Compound  Method  Remark  log10 of the forward rate constant in s⁻¹ at 200 °C  log10 of the forward rate constant in s⁻¹ at 300 °C  log10 of the forward rate constant in s⁻¹ at 400 °C  log10 of the reverse reaction rate per site in s⁻¹ at unit coverages and 300 °C
MoOF* → MoO* + F* on Mo(110)  harmonic transition-state theory on rev-vdW-DF2  this method missed its lab check on barriers  4.3  5.7  6.7  10.5
CH₃N* → CH₃* + N* on Ru(101̄1)  harmonic transition-state theory on rev-vdW-DF2  this method missed its lab check on barriers  -3.2  -0.2  1.9  -3.6
reaction Rh(cyclo[CH2CH2CHCHCH2CHCHCH])(Cp)* → Rh(Cp)* + cyclo[CH2CH2CHCHCH2CHCHCH]* on Rh(211)  harmonic transition-state theory on rev-vdW-DF2  this method missed its lab check on barriers; the barrier may be far too high, as the path may not begin at the reactant's lowest pose  4.5  6.1  7.3  -0.6